When the Pt–Sn complex (Pt_Si–Sn_Si) in diamond cubic silicon in Fd-3m (charge -1, spin 1/2, about C1 symmetry, nucleus: Si with 1 Pt at 2.31 Å and 3 Si at 2.33 to 2.37 Å, 2.31 Å from the atom with the most spin) is calculated with HSE06 (remark: sensitive to the k-mesh), the Voronoi spin population of the atom is 0.172 electrons, the s-orbital spin population in the atom's PAW sphere is 0.014 electrons, the Np↑ − Np↓ in the atom's PAW sphere is 0.057 electrons and the atomic d spin population ρd (PAW sphere) is 0.001 electrons.

When the C–Y complex (C_O–Y_Al) in α-aluminum oxide (charge +1, spin 1/2, about C1 symmetry, nucleus: Y with 6 O at 2.06 to 3.06 Å and 1 C at 2.49 Å, part of the defect, 2.49 Å from the atom with the most spin) is calculated with r2SCAN on HSE06 geometries (remark: a lower, rearranged state exists), the Voronoi spin population of the atom is 0.041 electrons.

When substitutional Ir on the Si site in beta-silicon nitride (charge -1, spin 1, about Cs symmetry, nucleus: Si with 4 N at 1.66 to 1.73 Å, 3.17 Å from the atom with the most spin) is calculated with PBEsol on HSE06 geometries (remark: the ground state is unsure), the Voronoi spin population of the atom is 0.027 electrons.

When Be on Ga's site next to P on N's site in wurtzite GaN in P63mc (charge 0, spin 1/2, about Cs symmetry, nucleus: N with 1 Be at 1.74 Å and 3 Ga at 1.94 to 1.97 Å, 3.02 Å from the atom with the most spin) is calculated with r2SCAN on HSE06 geometries, the Voronoi spin population of the atom is 0.077 electrons.

We ran r2SCAN on HSE06 geometries on a Mn substitutional in diamond (carbon) (charge 0, spin 1/2, about D2d symmetry, nucleus: C with 4 C at 1.54 to 1.55 Å, 2.96 Å from the atom with the most spin, mean of 8 alike) and found that its Voronoi spin population of the atom is -0.001 electrons.

When the Cl–Mg complex (Cl_O–Mg_Zr) in baddeleyite (zirconium dioxide) (charge -2, spin 1/2, on the O site with 3 Zr at a mean 2.09 Å, about C1 symmetry, nucleus: Zr with 7 O at 2.03 to 2.28 Å, 3.98 Å from the atom with the most spin) is calculated with r2SCAN on HSE06 geometries, the Voronoi spin population of the atom is 0.029 electrons.

We ran HSE06 on a Mo interstitial defect in 4H-silicon carbide (4H polytype, charge +1, spin 1/2, about C3v symmetry, nucleus: Si with 4 C at 1.78 to 2.06 Å and 1 Mo at 2.19 Å, 2.19 Å from the atom with the most spin, mean of 3 alike) and found that its Voronoi spin population of the atom is 0.016 electrons, its s-orbital spin population in the atom's PAW sphere is -0.001 electrons, its Np↑ − Np↓ in the atom's PAW sphere is 0.001 electrons and its atomic d spin population ρd (PAW sphere) is 0.004 electrons.

When the Sc–vacancy complex (Sc_Al–Va_Al) in 2H-aluminum nitride (charge -1, spin 1, about Cs symmetry, nucleus: Sc with 5 N at 1.96 to 2.73 Å, part of the defect, 4.32 Å from the atom with the most spin) is calculated with HSE06, the Voronoi spin population of the atom is 0.004 electrons, the Np↑ − Np↓ in the atom's PAW sphere is 0.001 electrons and the atomic d spin population ρd (PAW sphere) is 0.004 electrons.

We ran HSE06 on the F–S complex (F_O–S_O) in m-hafnia (charge 0, spin 1/2, on the O site with 3 Hf at a mean 2.08 Å and the O site with 3 Hf at a mean 2.08 Å, about C1 symmetry, nucleus: Hf with 7 O at 2.05 to 2.27 Å, 3.49 Å from the atom with the most spin) (remark: this charge is never the stable one) and found that its Voronoi spin population of the atom is 0.012 electrons and its atomic d spin population ρd (PAW sphere) is 0.012 electrons.

When substitutional Pd on the Si site in zinc-blende SiGe (an ordered alloy, charge +1, spin 1/2, about C3v symmetry, nucleus: Si with 4 Ge at 2.40 Å, 10.02 Å from the atom with the most spin, mean of 3 alike) is calculated with r2SCAN on HSE06 geometries (remark: sensitive to the k-mesh), the Voronoi spin population of the atom is 0.009 electrons.

We ran r2SCAN on HSE06 geometries on substitutional Pd on the Sn site in cassiterite (tin dioxide) (charge +1, spin 1/2, about C2v symmetry, nucleus: Pd with 6 O at 1.95 to 2.00 Å, part of the defect, 1.95 Å from the atom with the most spin) and found that its Voronoi spin population of the atom is 0.249 electrons.

We ran r2SCAN on HSE06 geometries on the C–N complex (C_N–N_O) in orthorhombic disilicon dinitride oxide in Cmc2_1 (charge +1, spin 1/2, about C1 symmetry, nucleus: Si with 4 N at 1.69 to 1.87 Å, 1.87 Å from the atom with the most spin) and found that its Voronoi spin population of the atom is 0.002 electrons.

When Os on Ga's site in zinc-blende GaAs in F-43m (charge 0, spin 1/2, about C3v symmetry, nucleus: Ga with 4 As at 2.45 to 2.46 Å, 4.09 Å from the atom with the most spin, mean of 3 alike) is calculated with PBEsol on HSE06 geometries (remark: sensitive to the k-mesh), the Voronoi spin population of the atom is 0.036 electrons.

When the Al–F complex (Al_Hf–F_O) in HZO in Pc (polar orthorhombic phase, Hf and Zr in alternate (001) planes, charge +1, spin 1/2, on the O site with 2 Hf and 1 Zr at a mean 2.11 Å, about C1 symmetry, nucleus: F with 1 Hf at 2.08 Å and 1 Zr at 2.21 Å, part of the defect, 2.61 Å from the atom with the most spin) is calculated with PBEsol on HSE06 geometries (remark: a lower, rearranged state exists), the Voronoi spin population of the atom is 0.005 electrons.

When Mg on Ga's site next to a vacancy of P in zinc-blende GaP in F-43m (charge +1, spin 1/2, about C3v symmetry, nucleus: Ga with 3 P at 2.32 Å, with the most spin, mean of 3 alike) is calculated with r2SCAN on HSE06 geometries (remark: this charge is never the stable one), the Voronoi spin population of the atom is 0.176 electrons.

We ran HSE06 on substitutional Ge on the La site in A-lanthana (charge -2, spin 1/2, about C1 symmetry, nucleus: Ge with 2 O at 1.94 to 1.98 Å and 1 La at 3.25 Å, part of the defect and with the most spin) (remark: this charge is never the stable one) and found that its Voronoi spin population of the atom is 0.498 electrons, its s-orbital spin population in the atom's PAW sphere is -0.003 electrons, its Np↑ − Np↓ in the atom's PAW sphere is 0.231 electrons and its atomic d spin population ρd (PAW sphere) is 0.003 electrons.